DFT results

ScVSe2Te2 in P-6m2, #187; LAK; density of states within about 0.2 eV of the Fermi level: 0.416 states/eV per atom; spin polarisation near the Fermi level: -35.17 %; largest spin moment on one atom: 1.401 μB
NbTiN2 in P4/mmm, #123, with the lattice vectors of HfTiN2; r2SCAN; density of states within about 0.2 eV of the Fermi level: 0.492 states/eV per atom; mean Fermi velocity: 7.484 10⁵ m/s; shear modulus (Hill average): 151.7 GPa; Young's modulus (Hill average): 384.1 GPa; elastic constant C11: 466.8 GPa; elastic constant C12: 220.5 GPa
Fe3CoB4 in Pm, #6; PBE; density of states within about 0.2 eV of the Fermi level: 0.697 states/eV per atom; spin polarisation near the Fermi level: -71.16 %; largest spin moment on one atom: 1.298 μB
TaMoCo6 in P4/mmm, #123, at a pressure of 5 GPa; PBE; density of states within about 0.2 eV of the Fermi level: 0.920 states/eV per atom
Fe4SeTe3 in P4mm, -4.5% uniaxial strain along [100], other dimensions held; LDA; density of states within about 0.2 eV of the Fermi level: 0.616 states/eV per atom; spin polarisation near the Fermi level: 15.06 %; largest spin moment on one atom: 2.295 μB
TaNb4N5 in P-6m2; PBEsol (remark: doubtful); density of states within about 0.2 eV of the Fermi level: 0.101 states/eV per atom
rocksalt TaC; LDA; density of states within about 0.2 eV of the Fermi level: 0.307 states/eV per atom; mean Fermi velocity: 9.625 10⁵ m/s
PbGe7 in Pmm2, #25; PBE; density of states within about 0.2 eV of the Fermi level: 0.065 states/eV per atom
HfV2O6 in P-3m1, #164; PBEsol; density of states within about 0.2 eV of the Fermi level: 0.557 states/eV per atom; spin polarisation near the Fermi level: 100 %; largest spin moment on one atom: 1.319 μB
SnGeCS in R3m, #160, at a pressure of 16 GPa; PBE; density of states within about 0.2 eV of the Fermi level: 0.173 states/eV per atom
Re2CoB2 in P4/mbm; r2SCAN+rVV10; density of states within about 0.2 eV of the Fermi level: 0.604 states/eV per atom
Zr4Al2CN in P-3m1, #164, +2.4% isotropic strain within the (0001) plane; r2SCAN; density of states within about 0.2 eV of the Fermi level: 0.303 states/eV per atom
ZrVN2 in P4/mmm, #123; LDA; density of states within about 0.2 eV of the Fermi level: 0.731 states/eV per atom; mean Fermi velocity: 4.599 10⁵ m/s; largest spin moment on one atom: 0.000 μB
InGaAsSb in P3m1, #156, -2.4% isotropic strain within the (0001) plane; PBE; density of states within about 0.2 eV of the Fermi level: 0.144 states/eV per atom; energy relative to the unstrained cell: 10.66 meV/atom; mean in-plane stress, positive in tension: -2.361 GPa
Ti2CSn MAX phase in P63/mmc, #194; PBEsol; density of states within about 0.2 eV of the Fermi level: 0.444 states/eV per atom
NbSe2, sheet, -2.4% biaxial strain in its plane; PBEsol; density of states within about 0.2 eV of the Fermi level: 0.877 states/eV per atom; energy relative to the unstrained cell: 16.70 meV/atom; mean in-plane stress, positive in tension: -3.259 N/m
Mo6CoAg in Pm-3, #200, -0.8% isotropic strain within the (001) plane; PBEsol; density of states within about 0.2 eV of the Fermi level: 1.139 states/eV per atom; spin polarisation near the Fermi level: -20.02 %; largest spin moment on one atom: 0.723 μB; energy relative to the unstrained cell: 3.057 meV/atom; mean in-plane stress, positive in tension: -4.171 GPa
LiAl3 in P63/mmc, #194; PBE (remark: doubtful); density of states within about 0.2 eV of the Fermi level: 0.353 states/eV per atom
MnCoPtNi5 in Pmmm, #47; optB88-vdW; density of states within about 0.2 eV of the Fermi level: 1.306 states/eV per atom; spin polarisation near the Fermi level: -42.06 %; largest spin moment on one atom: 3.273 μB
TaVS5 in Pm; r2SCAN+D3(BJ)-ATM; density of states within about 0.2 eV of the Fermi level: 0.162 states/eV per atom
Y2PTe2S in P-3m1, #164, at a pressure of 8 GPa; PBE; density of states within about 0.2 eV of the Fermi level: 0.735 states/eV per atom
CuInBi in I4mm, #107, with the lattice vectors of CuInSn; LDA (remark: doubtful); density of states within about 0.2 eV of the Fermi level: 0.399 states/eV per atom; mean Fermi velocity: 9.176 10⁵ m/s
Mg2AuCu3 in R-3m, #166; r2SCAN; density of states within about 0.2 eV of the Fermi level: 0.407 states/eV per atom
FePSe3 in R-3, #148; PBE+D3(BJ) (remark: doubtful); density of states within about 0.2 eV of the Fermi level: 0.536 states/eV per atom